crystal  space group  case  theory  result
CuTiPS<sub>5</sub>  P-1, no. 2  -  DFT (r2SCAN)  bulk modulus K 16 GPa
Fe<sub>4</sub>AlGe  C2/m, no. 12  -  DFT (r2SCAN)  formation energy -0.11 eV/atom
TaCoSi  Pnma, no. 62  -  r2SCAN+rVV10  volume 12.9 A^3/atom
RbCu<sub>2</sub>TaSe<sub>4</sub>  Ama2, no. 40  -  r2SCAN+rVV10  bulk modulus K 26 GPa
1T-ZrS<sub>2</sub>  -  -  DFT (r2SCAN)  net magnetic moment μ 0.00 μB/atom
Y<sub>2</sub>IrGa  P2<sub>1</sub>/m, no. 11  -  DFT (r2SCAN)  r2SCAN plasma frequency 3.22 eV; r2SCAN square-wire resistivity ρ (w = 8 nm, T = 300 K) 74.0 μΩ·cm; r2SCAN electron-phonon resistivity at 77 K in the Ziman approximation 14.26 μΩ·cm; Drude mean free time of electrons at 300 K from the r2SCAN functional 6.6 fs; temperature coefficient of the phonon-limited resistivity at 300 K in r2SCAN 0.347 % per K; resistivity anisotropy ρ<sub>max</sub>/ρ<sub>min</sub> 2.01
Ti4GeSi7  I212121  -  DFT (r2SCAN)  crystal density 4.49 g/cm³; energy relative to the most stable decomposition products 45 meV atom⁻¹; cohesive energy per atom 5.11 eV/atom; DOS at E<sub>F</sub> 0.36 per eV per atom
KBa2Bi2O7  I4mm  -  r2SCAN+rVV10  ω<sub>p</sub>,b 3.18 eV; plasma energy along the c direction 0.25 eV; maximum plasma frequency over all directions 3.18 eV
Sc<sub>2</sub>TiO<sub>5</sub>  Cmc2<sub>1</sub>, no. 36  -  r2SCAN, of the electrons alone, at long wavelengths  optical birefringence 0.037; real part of the refractive index 2.097
SnSb3  R-3m  (10-11) surface  r2SCAN+rVV10  surface energy 0.47 J/m2
Sr<sub>2</sub>Ca<sub>2</sub>Sb<sub>2</sub>O  I4/mmm, no. 139  temperature: 300, mass of: Sb, mass: 248.0  Boltzmann equation in r2SCAN, with Sb's mass set to 248  share of κ<sub>lat</sub> due to interband phonon tunnelling at 300 K (r2SCAN, Boltzmann equation, mass substitution on one element) 3.46 %; four-phonon scattering fraction for heat-carrying modes at 300 K from the Boltzmann transport equation with r2SCAN and an altered atomic mass for one element 11.9 %; phonon MFP at 50% κ<sub>L</sub> accumulation at 300 K from the r2SCAN BTE with the atomic mass of one element modified 31.7 nm; BTE-calculated LTC along the a axis at 300 K using r2SCAN with one element assigned a different mass 3.87 W m⁻¹ K⁻¹; phonon thermal conductivity along the b axis at T = 300 K from r²SCAN Boltzmann transport calculations with the mass of one atomic species modified 3.87 W m⁻¹ K⁻¹; c-axis lattice thermal conductivity at 300 K from the Boltzmann transport equation in r2SCAN with the atomic mass of one element altered 1.70 W m⁻¹ K⁻¹
Ti10Ga3As3  P-62m  (10-10) surface  DFT (r2SCAN)  E<sub>vac</sub> − E<sub>F</sub> 4.44 eV
C14 Laves phase Mg<sub>2</sub>Cu<sub>3</sub>Si  -  -  phonons alone in r2SCAN, at 300 K  mean free path of conduction electrons at 300 K with the r2SCAN meta-GGA 21.8 nm
beta-NaAlO<sub>2</sub>  -  -  Boltzmann equation in r2SCAN+rVV10  fraction of the phonon thermal conductivity carried by interband tunneling at 300 K (r2SCAN BTE) 5.57 %; anisotropy factor κ<sub>lat</sub>(max)/κ<sub>lat</sub>(min) at T = 300 K from the BTE with the r2SCAN meta-GGA 1.47; 300 K lattice thermal conductivity (LTC) in the lowest-κ direction from r2SCAN Boltzmann transport calculations 7.75 W m⁻¹ K⁻¹; mean relative phonon linewidth at 300 K (BTE, r2SCAN) 1.70 %; direction-averaged lattice thermal conductivity κ<sub>L</sub> at 300 K from dispersion-corrected r2SCAN 9.4 W m⁻¹ K⁻¹
cubic NiP2  Pa-3  -  Meep, on r2SCAN  193 nm extinction ratio as a wire-grid polarizer 15.7 dB; wire-grid transmittance T at λ = 193 nm 28 %
BaCaPb  Pnma, no. 62  -  r2SCAN+rVV10  formation energy -0.78 eV/atom